Task: estimate the GGA-PBE result for neutral V_Sn (site 3 of 3) in Sn3HfO8 (Pmmm, #47) (24-atom simulation cell, with respect to the elemental phases).
Answer: formation enthalpy 11.58 eV

Q: What does GGA-PBE give for neutral V_Al (site 1 of 3) in Al6P5N (P31m, #157) (36-atom simulation cell, with respect to the elemental phases)?
A: The formation enthalpy is 4.56 eV.

Q: What does r²SCAN give for neutral O_i in Rh (P63/mmc, #194) (36-atom simulation cell, with respect to the elemental phases)?
A: The formation enthalpy is 1.24 eV.

Q: What does vdW-DF-C09 give for neutral B_Al in AlBAsSb (R3m, #160) (28-atom simulation cell, with respect to the elemental phases) (remark: doubtful: it includes the strain energy of another functional's geometry)?
A: The formation enthalpy is 1.34 eV.

Task: estimate the GGA-PBEsol result for neutral V_Zr in TiZrC2 (R-3m, #166) (28-atom simulation cell, with respect to the elemental phases).
Answer: formation enthalpy 9.05 eV

Q: What does PBE+D3(BJ) give for neutral Se_Ga (site 2 of 2) in gamma-GaSe (R3m, #160) (Se-rich environment, 28 atoms per supercell)?
A: The formation enthalpy is 1.69 eV.

Task: estimate the PET-OMat-S (machine-learned potential) result for neutral Zn_Mg in ZnMgO2 (P3m1, #156) (-1.5% biaxial (0001) strain, 36-atom supercell, elemental reference states).
Answer: formation enthalpy 2.36 eV

Q: What does PET-OMat-S+D3(BJ) (machine-learned potential) give for a neutral Cd vacancy (site 5 of 6) in Cd6S3Se2Te (Cm) (36-atom cell, from the pure elements)?
A: The formation enthalpy is 2.96 eV.

Q: What does GGA-PBEsol give for neutral V_P in CuMgP (Pnma, #62) (24-atom simulation cell, with respect to the elemental phases)?
A: The formation enthalpy is 2.51 eV.

Q: What does MACE-MPA-0 (machine-learned potential) give for a neutral Mg vacancy in wurtzite MgTe (P63mc) (36-atom cell, Mg-rich)?
A: The formation enthalpy is 2.11 eV.

Task: estimate the GGA-PBE result for a neutral Sb-on-Ga antisite (next to 4 As) in In4Ga2As5Sb (P3m1) (36-atom cell, from the pure elements).
Answer: formation enthalpy 1.37 eV

Q: What does GGA-PBE give for a neutral Ga vacancy in Ti2GaAl (Cmmm) (32-atom cell, from the pure elements)?
A: The formation enthalpy is 2.61 eV.

Task: estimate the GGA-PBEsol result for neutral Si_Ge in Ir4SiGe3 (R3, #146) (32-atom simulation cell, with respect to the elemental phases).
Answer: formation enthalpy -0.90 eV

Q: What does r2SCAN+D3(BJ) give for a neutral Se vacancy (site 1 of 2) in Hf2SSe2Te (P3m1) (24-atom cell, from the pure elements)?
A: The formation enthalpy is 4.32 eV.

Q: What does MACE-MPA-0 (machine-learned potential) give for neutral V_Sc (site 1 of 2) in Sc2YLaO6 (R3, #146) (30-atom simulation cell, with respect to the elemental phases)?
A: The formation enthalpy is 9.91 eV.

Q: What does r²SCAN give for neutral Si_C (site 1 of 6) in PbSi5C6 (P3m1, #156) (36-atom simulation cell, with respect to the elemental phases) (remark: doubtful: it includes the strain energy of another functional's geometry)?
A: The formation enthalpy is 3.36 eV.

Task: estimate the GGA-PBEsol result for neutral V_B in AlB3P4 (P-43m, #215) (32-atom simulation cell, with respect to the elemental phases).
Answer: formation enthalpy 1.98 eV

Q: What does GGA-PBE give for a neutral Si vacancy (site 1 of 3) in SnSi3Ge4 (P3m1) (32-atom cell, from the pure elements) (remark: doubtful: it includes the strain energy of another functional's geometry)?
A: The formation enthalpy is 2.45 eV.

Task: estimate the r²SCAN result for neutral As_Ca in Pd2CaAs2 (I4/mmm, #139) (25-atom simulation cell, with respect to the elemental phases).
Answer: formation enthalpy 3.94 eV

Q: What does LDA give for a neutral As vacancy (site 7 of 7) in In2Ga5As7 (P1) (28-atom cell, from the pure elements) (remark: doubtful: it includes the strain energy of another functional's geometry)?
A: The formation enthalpy is 3.39 eV.

Task: estimate the rSCAN result for neutral V_Zn in Zn2SSe (C222, #21) (biaxially strained by +0.75% in the (110) plane ({100} in cubic notation), cell of 32 atoms, elemental reference states) (remark: doubtful: it includes the strain energy of another functional's geometry).
Answer: formation enthalpy 4.16 eV

Q: What does GGA-PBE give for neutral V_Al in AlPd4RuI2 (I4/mmm, #139) (32-atom simulation cell, with respect to the elemental phases) (remark: doubtful: it includes the strain energy of another functional's geometry)?
A: The formation enthalpy is 4.05 eV.

Task: estimate the PET-OMat-S+D3(BJ) (machine-learned potential) result for neutral Hf_i in Sn2HfS5Se (P3m1, #156) (36-atom simulation cell, with respect to the elemental phases).
Answer: formation enthalpy -2.21 eV

Q: What does revPBE give for neutral V_C in ZrHf2CN2 (P-3m1, #164) (24-atom simulation cell, with respect to the elemental phases) (remark: doubtful: it includes the strain energy of another functional's geometry)?
A: The formation enthalpy is 1.96 eV.

Q: What does SevenNet-l3i5 (machine-learned potential) give for neutral Si_i in NiCoSi4 (P-1, #2) (36-atom simulation cell, with respect to the elemental phases)?
A: The formation enthalpy is 2.97 eV.

Task: estimate the MACE-MPA-0 (machine-learned potential) result for neutral V_Pb (site 3 of 3) in Ti2ZrPb3O9 (P4mm, #99) (30-atom simulation cell, with respect to the elemental phases).
Answer: formation enthalpy 4.06 eV

Task: estimate the PET-OMat-S (machine-learned potential) result for neutral V_Sb (site 3 of 3) in a sheet of ScSb3Se2Te4 (20-atom simulation cell, with respect to the elemental phases) (remark: doubtful: the cell, or its vacuum, may be too small for this result).
Answer: formation enthalpy 1.20 eV

Q: What does revPBE give for neutral V_As (site 4 of 5) in Al2In4As5Sb (Cm, #8) (36-atom simulation cell, with respect to the elemental phases) (remark: doubtful: it includes the strain energy of another functional's geometry)?
A: The formation enthalpy is 2.13 eV.

Task: estimate the GGA-PBE result for neutral Sn_I in Sn6As3I2Cl (C2/m, #12) (36-atom simulation cell, with respect to the elemental phases) (remark: doubtful).
Answer: formation enthalpy 1.52 eV

Q: What does vdW-DF-cx give for neutral v_O (2-fold site) in V2ScCs3O8 (P-3m1, #164) (28-atom simulation cell, with respect to the elemental phases) (remark: doubtful: it includes the strain energy of another functional's geometry)?
A: The formation enthalpy is 5.26 eV.

Q: What does SevenNet-0 (machine-learned potential) give for a neutral P vacancy in Hf2Si2PI (P4mm) (24-atom cell, from the pure elements)?
A: The formation enthalpy is 1.79 eV.

Task: estimate the r2SCAN+D4 result for neutral Te_Hg (site 2 of 2) in Hg3Cd2ZnS3Te3 (Cm, #8) (36-atom simulation cell, with respect to the elemental phases) (remark: doubtful: it includes the strain energy of another functional's geometry).
Answer: formation enthalpy 1.82 eV